Calculated properties

With r²SCAN, we obtain for PuRhH5 (space group Immm) a minimum rhodium–hydrogen bond distance d_min of 1.66 angstrom and a minimum plutonium–hydrogen bond distance d_min of 2.42 angstrom.

With r²SCAN, we obtain for CaGa3Ge (space group Cm) a minimum gallium–germanium bond distance d_min of 2.53 angstrom, a shortest Ga–Ga distance of 2.54 angstrom and a minimum calcium–germanium bond distance d_min of 3.15 angstrom.

Calculations on MgZr2 (space group C2/m) with r²SCAN yield a shortest Mg–Mg distance of 3.06 angstrom and a shortest Zr–Zr distance of 3.07 angstrom.

With r²SCAN, we obtain for Mn3Fe3Si2 (space group R3m) a shortest Fe–Fe distance of 2.45 angstrom, a minimum iron–silicon bond distance d_min of 2.46 angstrom, a minimum manganese–iron bond distance d_min of 2.46 angstrom and a minimum manganese–silicon bond distance d_min of 2.47 angstrom.

With r²SCAN, we obtain for ScHfCu2Sn2 (space group P3m1) a minimum copper–tin bond distance d_min of 2.60 angstrom, a minimum hafnium–copper bond distance d_min of 2.77 angstrom and a minimum scandium–copper bond distance d_min of 2.80 angstrom.

With r2SCAN+rVV10, we obtain for Na3BaSr2As2P (space group Amm2) a minimum sodium–phosphorus bond distance d_min of 2.91 angstrom, a minimum sodium–arsenic bond distance d_min of 2.99 angstrom, a minimum strontium–phosphorus bond distance d_min of 3.18 angstrom and a minimum barium–phosphorus bond distance d_min of 3.28 angstrom.

Calculations on MnNi4Sn (space group C2/m) with r²SCAN yield a shortest Ni–Ni distance of 2.48 angstrom, a minimum manganese–nickel bond distance d_min of 2.54 angstrom and a minimum nickel–tin bond distance d_min of 2.60 angstrom.

Calculations on Ta4W3Mn (space group P4/mmm) with r²SCAN yield a minimum tantalum–manganese bond distance d_min of 2.70 angstrom and a minimum tantalum–tungsten bond distance d_min of 2.77 angstrom.

With r2SCAN+rVV10, we obtain for C11H12ClF3N2O2RuS (space group P-1) a minimum ruthenium–chlorine bond distance d_min of 2.40 angstrom.

With r2SCAN+rVV10, we obtain for AgMgZn2Se4 (space group I-42m) a minimum zinc–selenium bond distance d_min of 2.44 angstrom, a minimum magnesium–selenium bond distance d_min of 2.56 angstrom and a minimum silver–selenium bond distance d_min of 2.59 angstrom.

Calculations on V6RhPt (space group Pm-3) with r²SCAN yield a shortest V–V distance of 2.37 angstrom, a minimum vanadium–rhodium bond distance d_min of 2.66 angstrom and a minimum vanadium–platinum bond distance d_min of 2.67 angstrom.

With r²SCAN, we obtain for Ni5GaB2 (space group Immm) a minimum nickel–boron bond distance d_min of 2.01 angstrom and a minimum nickel–gallium bond distance d_min of 2.52 angstrom.

Calculations on CsTmS2 (space group P6_3/mmc) with r2SCAN+rVV10 yield a minimum thulium–sulfur bond distance d_min of 2.72 angstrom and a minimum cesium–sulfur bond distance d_min of 3.44 angstrom.

Calculations on Nb2MoSi2 (space group P4/mbm) with r²SCAN yield a shortest Si–Si distance of 2.42 angstrom, a minimum niobium–silicon bond distance d_min of 2.57 angstrom and a minimum molybdenum–silicon bond distance d_min of 2.58 angstrom.

With r²SCAN, we obtain for Ni2RhIr3 (space group C2/c) a minimum nickel–iridium bond distance d_min of 2.59 angstrom and a minimum rhodium–iridium bond distance d_min of 2.60 angstrom.

Calculations on Y2Sc3S7 (space group C2/m) with r²SCAN yield a minimum scandium–sulfur bond distance d_min of 2.54 angstrom and a minimum yttrium–sulfur bond distance d_min of 2.73 angstrom.

Calculations on La6AgAl2 (space group Immm) with r²SCAN yield a shortest Al–Al distance of 2.62 angstrom, a minimum lanthanum–aluminum bond distance d_min of 3.15 angstrom and a minimum lanthanum–silver bond distance d_min of 3.28 angstrom.

With r2SCAN+rVV10, we obtain for OsSe2Br12 (space group C2/m) a minimum selenium–bromine bond distance d_min of 2.37 angstrom and a minimum osmium–bromine bond distance d_min of 2.48 angstrom.

Calculations on C8H14I2N2 (space group Cmce) with r2SCAN+rVV10 yield a minimum hydrogen–nitrogen bond distance d_min of 1.05 angstrom, a minimum carbon–hydrogen bond distance d_min of 1.09 angstrom, a minimum carbon–nitrogen bond distance d_min of 1.34 angstrom and a minimum hydrogen–iodine bond distance d_min of 2.37 angstrom.

Calculations on V6IrSi (space group Pm-3) with r²SCAN yield a shortest V–V distance of 2.35 angstrom, a minimum vanadium–iridium bond distance d_min of 2.64 angstrom and a minimum vanadium–silicon bond distance d_min of 2.64 angstrom.

Calculations on ordered KI0.8Cl0.2 (space group Immm) with r2SCAN+rVV10 yield a minimum potassium–chlorine bond distance d_min of 3.20 angstrom and a minimum potassium–iodine bond distance d_min of 3.42 angstrom.

With r2SCAN+U, we obtain for KCdPuCl6 (space group P-31c) a minimum cadmium–chlorine bond distance d_min of 2.65 angstrom, a minimum plutonium–chlorine bond distance d_min of 2.74 angstrom and a minimum potassium–chlorine bond distance d_min of 3.15 angstrom.

With r²SCAN, we obtain for Fe12As5 (space group R32) a minimum iron–arsenic bond distance d_min of 2.34 angstrom and a shortest Fe–Fe distance of 2.45 angstrom.

With r2SCAN+U, we obtain for CaInPuCl6 (space group P-31c) a minimum calcium–chlorine bond distance d_min of 2.74 angstrom, a minimum plutonium–chlorine bond distance d_min of 2.74 angstrom and a minimum indium–chlorine bond distance d_min of 3.20 angstrom.